Fe2In3 in P-3m1 by HSE06 -> density of states within about 0.2 eV of the Fermi energy 0.230 states/eV per atom, spin polarization P close to the Fermi level -10.14 %, largest single-site spin moment (m_max) 2.893 Bohr magnetons
CuIn₅Zr in P4/mmm, #123 by r2SCAN+SOC -> density of states within about 0.2 eV of the Fermi energy 0.428 states/eV per atom
In4NSb3 in P3m1 by PBEsol -> density of states within about 0.2 eV of the Fermi energy 0.218 states/eV per atom
MgSe₃Sn₂ in P3̄m1, #164 by PBEsol -> density of states within about 0.2 eV of the Fermi energy 0.035 states/eV per atom
alpha-Sn, -2.4% isotropic strain within the (001) plane by LDA -> density of states within about 0.2 eV of the Fermi energy 0.062 states/eV per atom, strain energy Es 8.153 meV/atom, average in-plane stress (σxx + σyy)/2 (tensile > 0) -1.667 GPa
Al₄Pt₂Ru in R3̄m, #166, ε_[0001] = +2%, uniaxial by v2-sregTM -> density of states within about 0.2 eV of the Fermi energy 0.257 states/eV per atom
Al₃AsGaN₃ in Cm, #8, under 2 GPa by HSE06 -> density of states within about 0.2 eV of the Fermi energy 0.037 states/eV per atom
GaZn₅Zr in P4/mmm, #123 by HSE06 -> density of states within about 0.2 eV of the Fermi energy 0.454 states/eV per atom
Au₈MoW in Cmmm, #65 by vdW-DF-cx -> density of states within about 0.2 eV of the Fermi energy 0.504 states/eV per atom
CoP₄Ru₃Y₂ in C222, #21, +2% isotropic strain within the (001) plane by r2SCAN+SOC -> density of states within about 0.2 eV of the Fermi energy 0.500 states/eV per atom
InPtZr₆ in Pm3̄, #200 by WC -> density of states within about 0.2 eV of the Fermi energy 1.169 states/eV per atom
Si₂V in Fddd, #70 by LDA -> density of states within about 0.2 eV of the Fermi energy 0.485 states/eV per atom
C₂P₂Ta₃Ti in P3m1, #156 by HSE06 -> density of states within about 0.2 eV of the Fermi energy 0.210 states/eV per atom, Voigt–Reuss–Hill shear modulus 169.3 GPa, polycrystalline Young's modulus (Hill) 413.7 GPa, C11 422.1 GPa, C12 124.5 GPa, C13 174.0 GPa
AgMo₆Pt in Pm3̄, #200 by HSE06 -> density of states within about 0.2 eV of the Fermi energy 0.519 states/eV per atom
MgCdSe2 in P4/mmm by vdW-DF3-opt2 -> density of states within about 0.2 eV of the Fermi energy 0.162 states/eV per atom, Fermi velocity averaged over the Fermi surface 3.256 10⁵ m/s
CoMo₂Ti in Imm2, #44 by WC -> density of states within about 0.2 eV of the Fermi energy 0.962 states/eV per atom, Fermi velocity averaged over the Fermi surface 2.990 10⁵ m/s, spin polarization P close to the Fermi level -3.21 %, largest single-site spin moment (m_max) 1.181 Bohr magnetons
AuPt₂ in I4/mmm, #139 by HSE06 -> density of states within about 0.2 eV of the Fermi energy 0.863 states/eV per atom, Fermi velocity averaged over the Fermi surface 4.968 10⁵ m/s
SnGe7C2 in I-4m2 by LDA -> density of states within about 0.2 eV of the Fermi energy 0.169 states/eV per atom, Voigt–Reuss–Hill shear modulus 48.80 GPa, polycrystalline Young's modulus (Hill) 124.3 GPa, C11 146.7 GPa, C12 59.79 GPa, C13 63.24 GPa
AuSnSb in F-43m by revTPSS -> density of states within about 0.2 eV of the Fermi energy 0.350 states/eV per atom, Fermi velocity averaged over the Fermi surface 6.708 10⁵ m/s
CoScZnZr in P4mm, #99, [001]–[100] shear strain: +4.5% by PBEsol+SOC -> density of states within about 0.2 eV of the Fermi energy 0.826 states/eV per atom, largest single-site spin moment (m_max) 0.784 Bohr magnetons, maximum magnitude of the site-projected orbital moment 0.039 Bohr magnetons
GeSc₂Si in Amm2, #38, [010]–[001] shear strain: +1.12% by OFR2 -> density of states within about 0.2 eV of the Fermi energy 0.492 states/eV per atom, Fermi velocity averaged over the Fermi surface 4.478 10⁵ m/s, strain energy Es 0.459 meV/atom, shear component of the stress tensor 0.700 GPa
CuIrSnZn in I4̄m2, #119 by LDA -> density of states within about 0.2 eV of the Fermi energy 0.383 states/eV per atom, Fermi velocity averaged over the Fermi surface 4.707 10⁵ m/s
AuHfTa in P4/nmm, #129 by HSE12 -> density of states within about 0.2 eV of the Fermi energy 0.465 states/eV per atom
SrMgAu2Al2 in P-3m1 by r2SCAN+SOC -> density of states within about 0.2 eV of the Fermi energy 0.325 states/eV per atom